Calculations on the surface reaction SiHBr2_ads → SiHBr_ads + Br_ads on single-crystal Mo(111) with RPBE//rev-vdW-DF2 (remark: a reactant or product has no intact minimum; further bonds break past the saddle) yield a forward barrier Ea,fwd, referenced to the adsorbed reactant of 0.15 eV.
Calculations on the reaction CH3C(CH2)NCCH2* → CH3C(CH2)N* + CH2C* on Si-terminated NiSi2(111) with r²SCAN+rVV10//rev-vdW-DF2 (remark: the same calculation in rev-vdW-DF2 missed its lab check) yield a forward barrier Ea,fwd, referenced to the adsorbed reactant of 1.17 eV and a transition-state energy referenced to the vapour-phase reactant of -1.59 eV.
With r²SCAN+rVV10//rev-vdW-DF2, we obtain for the surface reaction CCHCHCHC_ads → CCHCHCC_ads + H_ads on single-crystal Ru(10-15) (remark: the same calculation in rev-vdW-DF2 missed its lab check) a forward barrier Ea,fwd, referenced to the adsorbed reactant of 0.92 eV.
With RPBE//rev-vdW-DF2, we obtain for the dissociation of SiH2CH3* into SiHCH3* and H* on the Si-terminated TiSi(210) surface (lattice parameters b < c < a) a forward barrier Ea,fwd, referenced to the adsorbed reactant of 0.28 eV.
Calculations on dissociation of adsorbed CH2N into adsorbed HCN and an adsorbed H atom on Si-terminated IrSi(011) (axes b < a < c) with r²SCAN+rVV10//rev-vdW-DF2 (remark: the same calculation in rev-vdW-DF2 missed its lab check) yield a forward barrier Ea,fwd, referenced to the adsorbed reactant of 1.12 eV.
With rev-vdW-DF2, we obtain for the reaction Mo((CH3)3CNH2)((CH3)3CN)N* → Mo((CH3)3CN)N* + (CH3)3CNH2* on Mo/N-terminated β-Mo2N(001) (remark: this method missed its lab check) a forward barrier Ea,fwd, referenced to the adsorbed reactant of 1.05 eV.
With r²SCAN+rVV10//rev-vdW-DF2, we obtain for SiF2I2* ⟶ SiFI2* + F* at the Si-terminated (011) facet of RhSi (MnP structure type, lattice constants b < a < c) (remark: the same calculation in rev-vdW-DF2 missed its lab check; the path may rise further; only an estimate, as no saddle converged; further bonds break past the saddle) a forward barrier Ea,fwd, referenced to the adsorbed reactant of 0.17 eV and a transition-state energy referenced to the vapour-phase reactant of -0.56 eV.
Calculations on the reaction Al(C2H5)2(hfac)* → Al(C2H5)(hfac)* + C2H5* on Al-terminated θ-CuAl2(001) (hfac: hexafluoroacetylacetonate) with rev-vdW-DF2 (remark: this method missed its lab check; the barrier may be too low, as DFT didn't follow the whole path) yield a forward barrier Ea,fwd, referenced to the adsorbed reactant of 0.47 eV and a transition-state energy referenced to the vapour-phase reactant of -2.08 eV.
Calculations on the reaction cyclo[CHCHCHCHCHCHCHCH]* → CHCHCHCHCHCHCHCH* on Cu(111) with r²SCAN+rVV10//rev-vdW-DF2 (remark: the same calculation in rev-vdW-DF2 missed its lab check; only an estimate, as no saddle converged) yield a forward barrier Ea,fwd, referenced to the adsorbed reactant of 2.07 eV and a transition-state energy referenced to the vapour-phase reactant of -0.47 eV.
Calculations on the reaction SiBrCH3* → CH3* + SiBr* on Si-terminated C49-TiSi2(021) (axes a < c < b) with rev-vdW-DF2 (remark: this method missed its lab check) yield a forward barrier Ea,fwd, referenced to the adsorbed reactant of 1.26 eV.
With RPBE//rev-vdW-DF2, we obtain for the loss of one H atom from adsorbed CH3CH(CH3)NCHCHNC(CH)CH3 to the Al/Ni-terminated NiAl(110) surface, leaving CH3C(CH)NCHCHNC(CH3)CH3* and H* a forward barrier Ea,fwd, referenced to the adsorbed reactant of 1.14 eV.
With RPBE//rev-vdW-DF2, we obtain for the reaction Co(acac)2* → Co(CH3C(O)CHC(CH2)O)(acac)* + H* on Co/Si-terminated CoSi(100) (acac: acetylacetonate) a forward barrier Ea,fwd, referenced to the adsorbed reactant of 0.86 eV and a transition-state energy referenced to the vapour-phase reactant of 0.64 eV.
Calculations on dissociation of adsorbed SiH3 into adsorbed SiH2 and an adsorbed H atom on Si-terminated PtSi(011) (axes b < a < c) with rev-vdW-DF2 (remark: this method missed its lab check; the saddle has no imaginary mode on a rigid slab) yield a forward barrier Ea,fwd, referenced to the adsorbed reactant of 0.72 eV.
With RPBE//rev-vdW-DF2, we obtain for the reaction Ti(NH2)CpCl* → Ti(NH2)(Cp)* + Cl* on N/Ti-terminated TiN(100) a forward barrier Ea,fwd, referenced to the adsorbed reactant of 0.72 eV.
With rev-vdW-DF2, we obtain for the reaction Pt(MeCp)(CH2)(CH3)2* → Pt(MeCp)(CH3)2* + CH2* on Pt(111) (remark: this method missed its lab check) a forward barrier Ea,fwd, referenced to the adsorbed reactant of 0.22 eV.
Calculations on the reaction CCNH2* → CNH2* + C* on Co(0001) with RPBE//rev-vdW-DF2 yield a forward barrier Ea,fwd, referenced to the adsorbed reactant of 1.06 eV.